* reaction Cu(P(CH3)3)(acac)* → Cu(P(CH3)3)* + acac* on Cu(111), acac: acetylacetonate: rev-vdW-DF2 Cu-O separation at the saddle point for the dissociating bond 2.34 Å, abs(ν_imag) at the TS, rigid slab 44 cm^-1, net Bader charge on the adsorbate in the activated complex -0.24 e, ZPE correction to the forward barrier -0.02 eV
* P2(ads) → 2 P(ads) on mixed-terminated (Ni/Si) NiSi(111): harmonic transition-state theory on rev-vdW-DF2 (remark: this method missed its lab check on barriers) log₁₀ of the forward rate constant k_f (s⁻¹) at 200 °C 8.3, log₁₀ of the forward rate constant k_f (s⁻¹) at 300 °C 9.1, log₁₀ of the forward rate constant k_f (s⁻¹) at 400 °C 9.6, log10 of the site-normalized backward rate constant in s⁻¹ at unit coverages, 300 °C 3.1